Computed values

crystal; space group; functional; remark; energy of mixing from Nb2C and Hf2C in the P-3m1 structure [meV/atom]
HfNbC; Cm; DFT (PBEsol); doubtful: the cell and its end members may not have kept one structure; 12.22